compound; case; functional; remark; result
4H-SiC; Ga_Si–B_C complex, ground-state configuration in each charge state; HSE06; "the pair may not be bound; not checked against measurements"; "Ω_rel for q = -2 with EF at the valence-band maximum 9.8 Å3; Ω_rel for q = -2 with EF at the conduction-band minimum 9.0 Å3; dE_f/dε_∥ ((001) biaxial strain, tension positive, charge state -2, EF = E_VBM) -190 meV/%; strain sensitivity of the defect formation energy under [100] uniaxial tensile stress, signed minimum over orientations (q = -2, Fermi level at VBM) -80 meV/%; maximum strain derivative of the defect formation energy over orientations, uniaxial tension along [100], charge state -2, Fermi level at the VBM -73 meV/%"
InP; P_In–Mg_In complex, ground-state configuration in each charge state; DD-r2SCAN; -; "Ω_rel for q = +1 with EF at the valence-band maximum -17.7 Å3; Ω_rel for q = +1 with EF at the conduction-band minimum -3.6 Å3; minimum dE_f/dε over defect orientations for biaxial tensile strain in the (001) plane, q = +1, EF at the VBM 60 meV/%; largest (most positive) strain derivative of the formation energy among defect orientations, (001) biaxial tension, charge state +1, Fermi level at the valence band maximum 77 meV/%; strain sensitivity of the defect formation energy under [110] uniaxial tensile stress, signed minimum over orientations (q = +1, Fermi level at VBM) 26 meV/%; maximum strain derivative of the defect formation energy over orientations, uniaxial tension along [110], charge state +1, Fermi level at the VBM 38 meV/%"